{"compound": "CH3C(CH3)OH* dissociation to CH3C(CH2)OH* + H* at the (111) surface of copper", "method": "harmonic transition-state theory on rev-vdW-DF2", "remark": "this method missed its lab check on barriers", "base-10 logarithm of the forward reaction rate constant in s⁻¹ at 200 °C": 10.9, "base-10 logarithm of the forward reaction rate constant in s⁻¹ at 300 °C": 11.5, "base-10 logarithm of the forward reaction rate constant in s⁻¹ at 400 °C": 11.9, "log10(k_rev/s⁻¹) at 300 °C, per site at unit coverages": 7.8}
{"compound": "reaction NiCp(NO)* + H* → Ni(NO)* + CpH* on Al/Ni-terminated NiAl(110)", "method": "harmonic transition-state theory on rev-vdW-DF2", "remark": "this method missed its lab check on barriers; the saddle is only one stage's, and another may be higher; DFT didn't follow the whole path", "log₁₀(k1/s⁻¹), forward step, per site with θ = 1 for each adsorbed reactant, T = 200 °C": -8.3, "log₁₀(k1/s⁻¹), forward step, per site with θ = 1 for each adsorbed reactant, T = 300 °C": -4.4, "log₁₀(k1/s⁻¹), forward step, per site with θ = 1 for each adsorbed reactant, T = 400 °C": -1.6, "log10(k_rev/s⁻¹) at 300 °C, per site at unit coverages": 7.9}
{"compound": "elementary step CFCO* + * → CF* + CO* on Rh(211)", "method": "harmonic transition-state theory on optB88-vdW//rev-vdW-DF2", "remark": "the same calculation in rev-vdW-DF2 missed its lab check on barriers", "base-10 logarithm of the forward reaction rate constant in s⁻¹ at 200 °C": 6.6, "base-10 logarithm of the forward reaction rate constant in s⁻¹ at 300 °C": 7.9, "base-10 logarithm of the forward reaction rate constant in s⁻¹ at 400 °C": 8.8, "log10(k_rev/s⁻¹) at 300 °C, per site at unit coverages": -2.6}
{"compound": "reaction Ir(acac)(CO)2* → Ir(CH3C(O)CC(CH3)O)(CO)2* + H* on Ir(111) precovered with 7.4 O per nm²", "system": "1.61 nm² cell, acac: acetylacetonate", "method": "harmonic transition-state theory on rev-vdW-DF2", "remark": "this method missed its lab check on clean surfaces' barriers; may be too fast, as any rise to the separated fragments isn't counted", "base-10 logarithm of the forward reaction rate constant in s⁻¹ at 200 °C": 1.0, "base-10 logarithm of the forward reaction rate constant in s⁻¹ at 300 °C": 3.0, "base-10 logarithm of the forward reaction rate constant in s⁻¹ at 400 °C": 4.4, "log10 of the reactive sticking coefficient at 300 °C, neglecting site blocking by the layer": -3.5}
{"compound": "reaction Mo(cyclo[CCHCHCHCH])(Cp)* → Mo(Cp)* + cyclo[CCHCHCHCH]* on Mo(111)", "method": "harmonic transition-state theory on rev-vdW-DF2", "remark": "this method missed its lab check on barriers", "base-10 logarithm of the forward reaction rate constant in s⁻¹ at 200 °C": 5.7, "base-10 logarithm of the forward reaction rate constant in s⁻¹ at 300 °C": 7.0, "base-10 logarithm of the forward reaction rate constant in s⁻¹ at 400 °C": 8.0, "log10(k_rev/s⁻¹) at 300 °C, per site at unit coverages": 2.4}
{"compound": "CH3CH(CH3)OH* dissociation to CH3CH(CH3)O* + H* at the (111) surface of nickel", "method": "harmonic transition-state theory on r2SCAN+rVV10//rev-vdW-DF2", "remark": "the same calculation in rev-vdW-DF2 missed its lab check on barriers", "base-10 logarithm of the forward reaction rate constant in s⁻¹ at 200 °C": 6.9, "base-10 logarithm of the forward reaction rate constant in s⁻¹ at 300 °C": 8.0, "base-10 logarithm of the forward reaction rate constant in s⁻¹ at 400 °C": 8.8, "log10(k_rev/s⁻¹) at 300 °C, per site at unit coverages": -0.2, "log₁₀ of the surface reaction probability per collision from the gas phase at 300 °C": -1.1}
{"compound": "decomposition of adsorbed SiH3SiH2SiH2 to adsorbed SiH3SiH2 and adsorbed SiH2 on Co/Si-terminated CoSi(100)", "method": "harmonic transition-state theory on RPBE//rev-vdW-DF2", "remark": "an adsorbate has partly split; only an estimate, as no saddle converged", "base-10 logarithm of the forward reaction rate constant in s⁻¹ at 200 °C": 6.9, "base-10 logarithm of the forward reaction rate constant in s⁻¹ at 300 °C": 8.0, "base-10 logarithm of the forward reaction rate constant in s⁻¹ at 400 °C": 8.8}
{"compound": "NiCl2* + SiI3* → NiCl* + SiClI3* step on the (111) surface of NiSi with mixed Ni/Si termination", "method": "harmonic transition-state theory on r2SCAN+rVV10//rev-vdW-DF2", "remark": "the same calculation in rev-vdW-DF2 missed its lab check on barriers; further bonds break past the saddle", "log₁₀(k1/s⁻¹), forward step, per site with θ = 1 for each adsorbed reactant, T = 200 °C": 0.7, "log₁₀(k1/s⁻¹), forward step, per site with θ = 1 for each adsorbed reactant, T = 300 °C": 2.9, "log₁₀(k1/s⁻¹), forward step, per site with θ = 1 for each adsorbed reactant, T = 400 °C": 4.4}
{"compound": "surface reaction TiF4* + AlH2* → AlH2F* + TiF3* on the Al-terminated γ-TiAl(110) surface", "method": "harmonic transition-state theory on RPBE//rev-vdW-DF2", "log₁₀(k1/s⁻¹), forward step, per site with θ = 1 for each adsorbed reactant, T = 200 °C": 6.3, "log₁₀(k1/s⁻¹), forward step, per site with θ = 1 for each adsorbed reactant, T = 300 °C": 7.5, "log₁₀(k1/s⁻¹), forward step, per site with θ = 1 for each adsorbed reactant, T = 400 °C": 8.3}
{"compound": "reaction CH3C(CH)CHC(CH2)CH3* + O* → CH3C(C)CHC(CH2)CH3* + OH* on the Ru(0001) surface", "method": "harmonic transition-state theory on optB88-vdW//rev-vdW-DF2", "remark": "the same calculation in rev-vdW-DF2 missed its lab check on barriers", "log₁₀(k1/s⁻¹), forward step, per site with θ = 1 for each adsorbed reactant, T = 200 °C": -0.9, "log₁₀(k1/s⁻¹), forward step, per site with θ = 1 for each adsorbed reactant, T = 300 °C": 1.7, "log₁₀(k1/s⁻¹), forward step, per site with θ = 1 for each adsorbed reactant, T = 400 °C": 3.4, "log10(k_rev/s⁻¹) at 300 °C, per site at unit coverages": 3.8}
{"compound": "AlH(CH3)2Cl_ads → Al(CH3)2Cl_ads + H_ads on aluminum-terminated theta-phase CuAl2(001)", "method": "harmonic transition-state theory on rev-vdW-DF2", "remark": "this method missed its lab check on barriers; an adsorbate has partly split", "base-10 logarithm of the forward reaction rate constant in s⁻¹ at 200 °C": 8.7, "base-10 logarithm of the forward reaction rate constant in s⁻¹ at 300 °C": 9.4, "base-10 logarithm of the forward reaction rate constant in s⁻¹ at 400 °C": 10.0}
{"compound": "surface reaction Al(C2H5)F2_ads → AlF2_ads + C2H5_ads on Al3Ta(110), Al termination", "method": "harmonic transition-state theory on optB88-vdW//rev-vdW-DF2", "remark": "the same calculation in rev-vdW-DF2 missed its lab check on barriers", "base-10 logarithm of the forward reaction rate constant in s⁻¹ at 200 °C": 3.3, "base-10 logarithm of the forward reaction rate constant in s⁻¹ at 300 °C": 5.0, "base-10 logarithm of the forward reaction rate constant in s⁻¹ at 400 °C": 6.1, "log10(k_rev/s⁻¹) at 300 °C, per site at unit coverages": 11.1, "log₁₀ of the surface reaction probability per collision from the gas phase at 300 °C": 0.0}
{"compound": "reaction N2* → 2 N* on Si-terminated C54-TiSi2(111)", "method": "harmonic transition-state theory on optB88-vdW//rev-vdW-DF2", "remark": "the same calculation in rev-vdW-DF2 missed its lab check on barriers", "base-10 logarithm of the forward reaction rate constant in s⁻¹ at 200 °C": 4.2, "base-10 logarithm of the forward reaction rate constant in s⁻¹ at 300 °C": 5.5, "base-10 logarithm of the forward reaction rate constant in s⁻¹ at 400 °C": 6.4, "log10(k_rev/s⁻¹) at 300 °C, per site at unit coverages": -12.5, "log₁₀ of the surface reaction probability per collision from the gas phase at 300 °C": -7.2}
{"compound": "the reaction tmeda* + O* → CH3N(CH3)CH2CHN(CH3)CH3* + OH* on Co(0001)", "system": "tmeda: tetramethylethylenediamine", "method": "harmonic transition-state theory on optB88-vdW//rev-vdW-DF2", "remark": "the same calculation in rev-vdW-DF2 missed its lab check on barriers; a lower path, on which other bonds change too, may exist", "log₁₀(k1/s⁻¹), forward step, per site with θ = 1 for each adsorbed reactant, T = 200 °C": -1.5, "log₁₀(k1/s⁻¹), forward step, per site with θ = 1 for each adsorbed reactant, T = 300 °C": 1.0, "log₁₀(k1/s⁻¹), forward step, per site with θ = 1 for each adsorbed reactant, T = 400 °C": 2.8, "log10(k_rev/s⁻¹) at 300 °C, per site at unit coverages": 1.9}
{"compound": "dissociation step MoO(NH3)(OH)(ad) → MoO(NH3)(ad) + OH(ad) on β-Mo2N(001) with mixed Mo/N termination", "method": "harmonic transition-state theory on rev-vdW-DF2", "remark": "this method missed its lab check on barriers", "base-10 logarithm of the forward reaction rate constant in s⁻¹ at 200 °C": 1.9, "base-10 logarithm of the forward reaction rate constant in s⁻¹ at 300 °C": 3.8, "base-10 logarithm of the forward reaction rate constant in s⁻¹ at 400 °C": 5.0, "log10(k_rev/s⁻¹) at 300 °C, per site at unit coverages": 12.2}
{"compound": "surface reaction Ti(NH)I3(ads) → Ti(HI)NI2(ads) on TiN(100) with N/Ti termination", "method": "harmonic transition-state theory on RPBE//rev-vdW-DF2", "base-10 logarithm of the forward reaction rate constant in s⁻¹ at 200 °C": -11.7, "base-10 logarithm of the forward reaction rate constant in s⁻¹ at 300 °C": -7.3, "base-10 logarithm of the forward reaction rate constant in s⁻¹ at 400 °C": -4.2}
{"compound": "TiCl2_ad + H_ad → TiCl_ad + HCl_ad on TiSi(210) (Si-terminated, b < c < a)", "method": "harmonic transition-state theory on r2SCAN+rVV10//rev-vdW-DF2", "remark": "the same calculation in rev-vdW-DF2 missed its lab check on barriers; a stray imaginary mode, so a lower structure may lie near; no saddle was found on the path", "log₁₀(k1/s⁻¹), forward step, per site with θ = 1 for each adsorbed reactant, T = 200 °C": -11.4, "log₁₀(k1/s⁻¹), forward step, per site with θ = 1 for each adsorbed reactant, T = 300 °C": -6.5, "log₁₀(k1/s⁻¹), forward step, per site with θ = 1 for each adsorbed reactant, T = 400 °C": -3.1, "log10(k_rev/s⁻¹) at 300 °C, per site at unit coverages": 12.2}
{"compound": "conversion of MoF5* and H* into MoF4* and HF* over the silicon-terminated (10-11) facet of hexagonal MoSi2", "method": "harmonic transition-state theory on rev-vdW-DF2", "remark": "this method missed its lab check on barriers; the surface itself rearranges", "log₁₀(k1/s⁻¹), forward step, per site with θ = 1 for each adsorbed reactant, T = 200 °C": -3.7, "log₁₀(k1/s⁻¹), forward step, per site with θ = 1 for each adsorbed reactant, T = 300 °C": -0.6, "log₁₀(k1/s⁻¹), forward step, per site with θ = 1 for each adsorbed reactant, T = 400 °C": 1.5, "log10(k_rev/s⁻¹) at 300 °C, per site at unit coverages": 5.4}
{"compound": "the reaction CH2NH* → CH2N* + H* on Ru/Si-terminated CsCl-type RuSi(110)", "method": "harmonic transition-state theory on rev-vdW-DF2", "remark": "this method missed its lab check on barriers", "base-10 logarithm of the forward reaction rate constant in s⁻¹ at 200 °C": 6.1, "base-10 logarithm of the forward reaction rate constant in s⁻¹ at 300 °C": 7.4, "base-10 logarithm of the forward reaction rate constant in s⁻¹ at 400 °C": 8.3, "log10(k_rev/s⁻¹) at 300 °C, per site at unit coverages": 2.8, "log₁₀ of the surface reaction probability per collision from the gas phase at 300 °C": -0.4}
{"compound": "surface reaction CH3CH(ads) → CH2CH(ads) + H(ads) on ScSi(010) with mixed Sc/Si termination (c < a < b)", "method": "harmonic transition-state theory on RPBE//rev-vdW-DF2", "base-10 logarithm of the forward reaction rate constant in s⁻¹ at 200 °C": 8.5, "base-10 logarithm of the forward reaction rate constant in s⁻¹ at 300 °C": 9.2, "base-10 logarithm of the forward reaction rate constant in s⁻¹ at 400 °C": 9.6, "log10(k_rev/s⁻¹) at 300 °C, per site at unit coverages": 5.0}
{"compound": "the reaction NbH3(cyclo[CCHCHCHCH])(Cp)* → NbH3(Cp)* + cyclo[CCHCHCHCH]* on Si-terminated NbSi2(10-12)", "method": "harmonic transition-state theory on RPBE//rev-vdW-DF2", "base-10 logarithm of the forward reaction rate constant in s⁻¹ at 200 °C": 4.1, "base-10 logarithm of the forward reaction rate constant in s⁻¹ at 300 °C": 5.9, "base-10 logarithm of the forward reaction rate constant in s⁻¹ at 400 °C": 7.1}
{"compound": "NH(ads) + O(ads) → OH(ads) + N(ads) on Al-terminated Al3Ti(110)", "method": "harmonic transition-state theory on optB88-vdW//rev-vdW-DF2", "remark": "the same calculation in rev-vdW-DF2 missed its lab check on barriers", "log₁₀(k1/s⁻¹), forward step, per site with θ = 1 for each adsorbed reactant, T = 200 °C": 0.8, "log₁₀(k1/s⁻¹), forward step, per site with θ = 1 for each adsorbed reactant, T = 300 °C": 3.1, "log₁₀(k1/s⁻¹), forward step, per site with θ = 1 for each adsorbed reactant, T = 400 °C": 4.7, "log10(k_rev/s⁻¹) at 300 °C, per site at unit coverages": 13.1}
{"compound": "chlorine-transfer step Cp2ScCl* + AlCl2* → Cp2Sc* + AlCl3* on Al3Sc(111) with Al/Sc termination", "method": "harmonic transition-state theory on rev-vdW-DF2", "remark": "this method missed its lab check on barriers", "log₁₀(k1/s⁻¹), forward step, per site with θ = 1 for each adsorbed reactant, T = 200 °C": 8.5, "log₁₀(k1/s⁻¹), forward step, per site with θ = 1 for each adsorbed reactant, T = 300 °C": 9.2, "log₁₀(k1/s⁻¹), forward step, per site with θ = 1 for each adsorbed reactant, T = 400 °C": 9.7, "log10(k_rev/s⁻¹) at 300 °C, per site at unit coverages": 11.1}
{"compound": "SiClCH2CHCH2_ads → SiCH2CHCH2_ads + Cl_ads on silicon-terminated NiSi2(111)", "method": "harmonic transition-state theory on optB88-vdW//rev-vdW-DF2", "remark": "the same calculation in rev-vdW-DF2 missed its lab check on barriers", "base-10 logarithm of the forward reaction rate constant in s⁻¹ at 200 °C": 6.6, "base-10 logarithm of the forward reaction rate constant in s⁻¹ at 300 °C": 7.6, "base-10 logarithm of the forward reaction rate constant in s⁻¹ at 400 °C": 8.4, "log10(k_rev/s⁻¹) at 300 °C, per site at unit coverages": 6.9}
{"compound": "NH3* + F* -> NH2* + HF* on Al/Ir-terminated IrAl (110)", "method": "harmonic transition-state theory on optB88-vdW//rev-vdW-DF2", "remark": "the same calculation in rev-vdW-DF2 missed its lab check on barriers; a lower minimum lies just before the saddle", "log₁₀(k1/s⁻¹), forward step, per site with θ = 1 for each adsorbed reactant, T = 200 °C": 0.7, "log₁₀(k1/s⁻¹), forward step, per site with θ = 1 for each adsorbed reactant, T = 300 °C": 2.6, "log₁₀(k1/s⁻¹), forward step, per site with θ = 1 for each adsorbed reactant, T = 400 °C": 3.9}
{"compound": "reaction Ta(CH3NCH2)(N(CH3)2)* → Ta(N(CH3)2)* + CH3NCH2* on N-terminated ε-TaN(10-11)", "method": "harmonic transition-state theory on optB88-vdW//rev-vdW-DF2", "remark": "the same calculation in rev-vdW-DF2 missed its lab check on barriers", "base-10 logarithm of the forward reaction rate constant in s⁻¹ at 200 °C": 4.8, "base-10 logarithm of the forward reaction rate constant in s⁻¹ at 300 °C": 6.3, "base-10 logarithm of the forward reaction rate constant in s⁻¹ at 400 °C": 7.3, "log10(k_rev/s⁻¹) at 300 °C, per site at unit coverages": 5.4}
{"compound": "the reaction CHCCH* → CHC* + CH* on Si-terminated IrSi(011) (axes b < a < c)", "method": "harmonic transition-state theory on rev-vdW-DF2", "remark": "this method missed its lab check on barriers", "base-10 logarithm of the forward reaction rate constant in s⁻¹ at 200 °C": -6.9, "base-10 logarithm of the forward reaction rate constant in s⁻¹ at 300 °C": -3.3, "base-10 logarithm of the forward reaction rate constant in s⁻¹ at 400 °C": -0.8, "log10(k_rev/s⁻¹) at 300 °C, per site at unit coverages": 4.5}